Calculated properties

| crystal | space group | method | remark | energy relative to the composition-weighted average of Ba$_3$NiO$_4$ and Sr$_3$NiO$_4$ in their R$\bar{3}$c forms [meV/atom] |
|---|---|---|---|---|
| BaSr2NiO4 | C2/c | LDA+U | doubtful: it includes the strain energy of another functional's geometry | 19.61 |